Calculated properties

rev-vdW-DF2//r2SCAN+rVV10 predicts that the reaction O-H* + Hf(NMe2)4 → O-Hf(NMe2)3* + HNMe2 (Hf(NMe2)4 = tetrakis(dimethylamido)hafnium) at a full inhibitor layer of butyltrihydroxysilane (bound by Si(nBu)(OH)3 + H* → SiC4H11O2* + H2O; 2.8 per nm²) on a-SiO2 (4.1 OH/nm²) (1.45 nm² surface unit cell) (remark: not checked against measurements; one patch of a glass that a learned potential made; the slab has a lower form) has a ΔE_rxn (separated reactants → adsorbed products) of -0.81 eV. RPBE//rev-vdW-DF2 gives the elementary step SiF(ads) + H(ads) → HF(ads) + Si(ads) on Ru(0001) (remark: not checked against measurements) a reaction energy with each species adsorbed separately of 2.03 eV. r2SCAN+rVV10//rev-vdW-DF2 gives the bond scission of adsorbed CH3C(CH2)O that gives CH3CCH2* and O* on molybdenum (110) (remark: not checked against measurements) a reaction energy with each species adsorbed separately of -1.66 eV. optB88-vdW//rev-vdW-DF2 predicts that the bond scission of adsorbed CH3N(C)CH2CN(CH2)CH3 that gives CH3N(C)CH2CN(CH)CH3* and H* on nickel (111) (remark: not checked against measurements) has a reaction energy with each species adsorbed separately of 0.04 eV. r2SCAN+rVV10//rev-vdW-DF2 predicts that the elementary step SiH3F* + * → SiH2F* + H* on C54-TiSi2(111) with Si termination (remark: not checked against measurements) has a reaction energy with each species adsorbed separately of -0.28 eV. rev-vdW-DF2//r2SCAN+rVV10 predicts that the etch step *Al + *Cl → AlCl(g) (the Al is an adatom, and takes Cl from the terrace) on (110) surface of NiAl with 1.1 terrace Cl per nm² (surface unit cell of 0.92 nm²) (remark: not checked against measurements) has a ΔEr for forming the separated products of 1.17 eV, a reaction energy excluding product desorption of -1.14 eV and a desorption energy (E_des) of the gas-phase product of 2.31 eV. rev-vdW-DF2 predicts that the reaction WBr5* + Al* → WBr4* + AlBr* on W(110) (remark: this method puts whole depositions too far uphill) has a reaction energy with each species adsorbed separately of -0.78 eV. optB88-vdW//rev-vdW-DF2 predicts that the reaction of adsorbed Ti(NH)Br4 to give adsorbed Ti(HBr)NBr3 on a slab of TiN(100) terminated by N/Ti (remark: this method puts whole depositions too far uphill) has a reaction energy with each species adsorbed separately of 1.41 eV. rev-vdW-DF2 gives the surface reaction CH2CHCHCH2(ads) + O(ads) → CH2CHCHCH(ads) + OH(ads) on Rh(111) (remark: not checked against measurements) a reaction energy with each species adsorbed separately of 0.18 eV.